DFT results

| crystal | case | functional | remark | result |
|---|---|---|---|---|
| OH-covered amorphous SiO2 (4.1 nm⁻²) | etch step (*O)3Si(OH) + HF(g) + NH3(g) → (*O)3SiF + H2O(g) + NH3(g) (HF replacing OH, with NH3 as the proton's relay), at a site where one Si atom starts bonded to O at 1.60, O at 1.63, O at 1.64, O at 1.64 Å, 1.45 nm² cell | ωB97M-V//r²SCAN+rVV10 | not checked against measurements; one patch of a glass that a learned potential made; one site of one small amorphous model; the surface is metastable, as it has a lower form | co-adsorption energy of both molecules before reaction (negative if bound) -1.62 eV; reaction energy (from the separated reactants to the separated products) -0.24 eV; reaction energy (from the separated reactants to the adsorbed products, before desorption) -1.02 eV; desorption energy of both gaseous products 0.78 eV |
| Si(100)-(2×1) surface with every surface dimer terminated by one H per atom | etch step (*Si)2(*SiH)SiH + HF(g) + H2O(g) → (*Si)(*SiH)SiHF + *SiH + H2O(g) (HF breaking the Si-Si back bond, with H2O as the proton's relay), 1.18 nm² cell | ωB97M-V//r²SCAN+rVV10 with a CCSD(T) cluster correction | not checked against measurements | co-adsorption energy of both molecules before reaction (negative if bound) -0.68 eV; reaction energy (from the separated reactants to the separated products) -0.42 eV; reaction energy (from the separated reactants to the adsorbed products, before desorption) -0.77 eV; desorption energy of the gaseous product 0.35 eV |
| amorphous Si3N4 with 4.3 NH2 and 4.3 NH per nm² | etch step (*N)3SiF + HF(g) + H2O(g) → (*N)2SiF2 + *NH + H2O(g) (HF breaking the Si-N back bond, with H2O as the proton's relay), at a site where one Si atom starts bonded to F at 1.59, N at 1.73, N at 1.76, N at 1.78 Å, 1.16 nm² cell | rev-vdW-DF2//r²SCAN+rVV10 | not checked against measurements; one patch of a glass that a learned potential made; one site of one small amorphous model; the surface is metastable, as it has a lower form | co-adsorption energy of both molecules before reaction (negative if bound) -1.45 eV; reaction energy (from the separated reactants to the separated products, at the best site found) -1.86 eV |